DFT results

crystal; space group; case; theory; remark; result
the gas-phase ligand exchange Ir(acac)(cod) + Si2H6 → IrH(cod) + CH3C(O)CHC(CH3)OSiH2SiH3; -; acac: acetylacetonate, cod: 1,5-cyclooctadiene; transition-state theory with Eckart tunneling on PBE0-D3(BJ)//ωB97X-D3(BJ); not checked against measurements; "base-10 logarithm of the limiting high-pressure rate constant k∞ in cm³ molecule⁻¹ s⁻¹ at 100 °C -30.1; base-10 logarithm of the limiting high-pressure rate constant k∞ in cm³ molecule⁻¹ s⁻¹ at 200 °C -25.2; base-10 logarithm of the limiting high-pressure rate constant k∞ in cm³ molecule⁻¹ s⁻¹ at 300 °C -22.6; base-10 logarithm of the limiting high-pressure rate constant k∞ in cm³ molecule⁻¹ s⁻¹ at 400 °C -21.4"
V_O near the Al2O3/Al0.25Ga0.75N(0001) interface; -; a-Al2O3/Al0.25Ga0.75N(000-1) N-face, interface 2, 1.7 Å into the a-Al2O3, site bonded to 3 Al; HSE06 hybrid DFT; "one site in one model; a metastable level; the defect moves or rebonds away from this site; this method missed its lab check"; "ε(+1/0) − E_VBM, Al0.25Ga0.75N 2.18 eV; EC − Et (+1/0, Al0.25Ga0.75N) 1.54 eV; defect level (+1/0) above EV of a-Al2O3 3.07 eV; trap depth below the conduction band of amorphous Al2O3, +1/0 transition 2.37 eV"
N impurity replacing O at the 180° DW on (100) in the polar o-phase (Pca2_1) of HfO2; -; defect of charge -1 at the 4-coordinated O site (0.25, 0.25, 0.25) in paraelectric parent coordinates, one per 51 Å² of wall, tetragonal pattern unreversed, polar layers unshifted; PBEsol on r²SCAN+rVV10 geometries; "not checked against measurements; uncorrected for its images' field, which can attract the wall"; magnitude of the defect energy difference between the two domains 0.006 eV
amorphous In-Ga-Zn oxide (In:Ga:Zn = 2:1:1); -; "Zn atom (bonded to 4 O; 3.65 Å from the defect) at interstitial H (charge +1; as a hydroxyl; nearest metals Zn at 2.5 Å, In at 2.7 Å, In at 2.8 Å, In at 3.2 Å and In at 3.2 Å)"; LAK on r²SCAN geometries; "such values missed their lab check; a learned potential made the glass; the sign means little, as η is near 1"; ⁶⁷Zn NMR quadrupolar coupling parameter C_Q -26.2 MHz
non-crystalline In-Zn oxide of metal composition In:Zn = 5:1; -; "In atom (bonded to 5 O; 3.98 Å from the defect) at an O vacancy (charge 0; the missing O was bonded to 3 In; nearest metals In at 1.9 Å, In at 2.5 Å, In at 2.5 Å, In at 3.1 Å and In at 3.3 Å)"; r2SCAN meta-GGA; "not checked against measurements; a learned potential made the glass; it may ionize in a larger cell; with the core hole its sign may differ"; "initial-state ΔBE(In 1s) vs. the In mean in the defect-free film 0.30 eV; initial-state In 1s core-level binding energy shift relative to the same atom in the defect-free structure 0.03 eV"
Ge4Se3S; P-1; As_i center, atomically ordered alloy; r²SCAN+rVV10 with HSE06 band edges; "a lower state may be missing; a further charge may be stable"; lowest stable defect charge state -1 e
gas-phase dissociative ionization e⁻ + ZrMeF3 → ZrF3⁺ + CH3 + 2 e⁻; -; -; ωB97M-V//ωB97X-D3(BJ); not checked against measurements; Eth (thermochemical, 0 K) 11.06 eV
C2H6_ad → 2 CH3_ad on Al/Sc-terminated Al3Sc(111); -; -; harmonic transition-state theory on r²SCAN+rVV10//rev-vdW-DF2; the same calculation in rev-vdW-DF2 missed its lab check on barriers; "log10 of the forward rate constant in s⁻¹ at 200 °C -13.1; log10 of the forward rate constant in s⁻¹ at 300 °C -8.5; log10 of the forward rate constant in s⁻¹ at 400 °C -5.2; log10 of the site-normalized backward rate constant in s⁻¹ at unit coverages, 300 °C -7.7; reactive sticking coefficient at 300 °C (log10) -20.3"
Rh(111) with adsorbed CCHCHC(CH)CHC; -; -; rev-vdW-DF2; -; "shortest C-Rh distance (adsorbate C, surface Rh) 1.98 angstrom; maximum C-C bond length within the adsorbate 1.50 angstrom"
clean (111) surface of copper; -; inhibitor layer of benzoic acid (bound by PhCOOH → C7H5O2* + ½ H2), 1.48 nm² periodic slab model; RPBE//r²SCAN+rVV10; r2SCAN+rVV10 missed its lab check on layers' densities and losses; "ΔE_rxn per added molecule, 4 → 4.7 nm⁻² 1.41 eV; ΔE_rxn per added molecule, 4.7 → 5.4 nm⁻² 3.64 eV; ΔE_rxn per added molecule, 5.4 → 6.1 nm⁻² 6.87 eV"
amorphous Ga-Zn oxide (Ga:Zn = 1:2); -; "Zn atom (bonded to 4 O; 2.86 Å from the defect) at interstitial H (charge +1; as a hydroxyl; nearest metals Zn at 2.5 Å, Zn at 2.5 Å, Zn at 2.5 Å, Zn at 2.9 Å and Ga at 2.9 Å)"; LAK on r²SCAN geometries; "such values missed their lab check; a learned potential made the glass"; ⁶⁷Zn NMR quadrupolar coupling parameter C_Q 12.6 MHz
elementary step Si2H6* → SiH3SiH2* + H* on the Si-terminated (011) surface of IrSi (axes b < a < c); -; -; rev-vdW-DF2; it probably has a faster way to split; "Si-H bond length in the transition state (breaking bond) 1.64 angstrom; imaginary frequency of the transition state (magnitude, rigid slab) 129 cm^-1; q_Bader(ads) at the TS -0.13 e; ZPE correction to the forward barrier 0.01 eV"
gas-phase reaction Pt(tfac)2 → Pt(tfac) + tfac; -; tfac: trifluoroacetylacetonato; PBE0-D3(BJ); not checked against measurements; "BDE_298 464.9 kJ/mol; reaction entropy change at 298 K, 1 bar 244 J/(mol K)"
clean (0001) surface of ruthenium; -; "(2,4-dimethylpentadienyl)(ethylcyclopentadienyl)ruthenium adsorbed on a full inhibitor layer of acetylacetone (enol) (bound by Hacac → C5H7O2* + ½ H2; 2.5 per nm²), less one molecule per cell,, 1.57 nm² periodic slab model"; transition-state theory on rev-vdW-DF2//r²SCAN+rVV10; "not checked against measurements; with estimated vibrations"; "Arrhenius activation energy of molecular desorption at 250 °C 0.77 eV; common logarithm of k_des in s⁻¹ for the molecularly adsorbed species leaving intact at 150 °C 9.7; common logarithm of k_des in s⁻¹ for the molecularly adsorbed species leaving intact at 250 °C 11.5; common logarithm of k_des in s⁻¹ for the molecularly adsorbed species leaving intact at 350 °C 12.7"
Nb; Im-3m; Cu migration by the interstitial mechanism; r2SCAN meta-GGA; "not checked against measurements; activation energies built on it missed their lab check"; migration energy for three-dimensional diffusion 0.04 eV
wurtzite AlN with Mg on 12.5% of the cation sites and compensating vacancies on 4.17% of the N sites; -; stress-free, one quasi-random Al42Mg6N46 cell; r²SCAN+rVV10; -; "unit-cell volume per cation site 21.45 Å³; c/a axial ratio 1.589; average internal structural parameter u 0.3873"